Computed values

According to PBEsol+D3(BJ), a neutral Sr vacancy (5-fold site) in Sr2CdAs2 (Cmc21) (30-atom cell, from the pure elements) (remark: doubtful: it includes the strain energy of another functional's geometry) has an energy of formation of 5.33 eV.